{"compound": "InGaZnO4 in a low-density amorphous state at 4.75 g/cm³", "system": "Zn atom (with a share of the trapped electrons; neighbours O at 1.92, 1.95 and 1.99 Å; nearest metal In at 2.68 Å; 1.59 Å from the defect) at an O vacancy (charge 0; the missing O was bonded to 1 In and 3 Zn; nearest metals Zn at 1.6 Å, In at 1.6 Å, Zn at 2.3 Å, Zn at 3.0 Å and Zn at 3.1 Å)", "method": "r²SCAN", "remark": "a learned potential made the glass; includes a lasting rearrangement of the glass", "excess s-electron population in the atomic sphere over that of the same atom in the absence of the defect": 0.04}